Computed values

crystal; space group; case; theory; result
Zr3TeO8; P21/c; -; r²SCAN; "volumetric mass density 5.80 g cm⁻³; energy above the convex hull of competing phases 26 meV/atom; cohesive energy 6.56 eV atom⁻¹"
triclinic Si2P2H7; P-1; -; r²SCAN; mean atomic volume 15.6 Å³/atom
triclinic Sn3S2O24Se4; P-1; -; r2SCAN+rVV10; "volumetric mass density 4.21 g cm⁻³; energy above the convex hull of competing phases 37 meV/atom; cohesive energy 4.02 eV atom⁻¹"
trigonal Al3Pd4Cs2Ge2; P-3m1; -; r2SCAN+rVV10; "volumetric mass density 5.60 g cm⁻³; energy above the convex hull of competing phases 94 meV/atom; cohesive energy 4.11 eV atom⁻¹; DOS at the Fermi level 0.27 per eV per atom"
Pb2PtSn3O12; P2/c; -; HSE06; calculated band-gap energy 1.38 eV
cubic Al26MgAs26Te; F-43m; -; r2SCANh; mean atomic volume 23.1 Å³/atom
monoclinic Cu3Rh4V; C2/m; (11-1) surface; r²SCAN; surface energy σ 1.95 J m⁻²
tetragonal InAgTlLiS4; I-4; -; r²SCAN; optical dielectric constant calculated with r2SCAN 6.43